r2SCAN, of the electrons alone run on monoclinic TlDyP2Se6 (space group P2_1, No. 4) finished: birefringence = 0.047, refractive index = 2.743
r2SCAN, of the electrons alone, at long wavelengths run on beta-tin selenide finished: birefringence = 1.521, refractive index = 4.690 [experimental value: SnSe (Pnma): refractive index 3.595 (long-wavelength limit, n infinity)]
r2SCAN, of the electrons alone, at long wavelengths run on orthorhombic zirconium tetrabromide (space group Cmmm, No. 65) finished: birefringence = 0.282, refractive index = 2.031
r2SCAN, of the electrons alone run on tetragonal K2MgBr4 (space group I4/mmm, No. 139) finished: birefringence = 0.014, refractive index = 1.660
r2SCAN, of the electrons alone, at long wavelengths run on rhombohedral BiGeSbSe4 (space group R3m, No. 160) finished: birefringence = 1.098, refractive index = 4.711
HSE06, of the electrons alone, at long wavelengths run on triclinic Li4WO5 (space group P-1, No. 2) finished: birefringence = 0.084, refractive index = 1.876
HSE06, of the electrons alone, at long wavelengths run on orthorhombic La3SbO6 (space group Cmc2_1, No. 36) finished: birefringence = 0.036, refractive index = 2.006
r2SCAN, of the electrons alone, at long wavelengths run on monoclinic Rb2MoSe4 (space group P2_1/m, No. 11) finished: birefringence = 0.184, refractive index = 2.198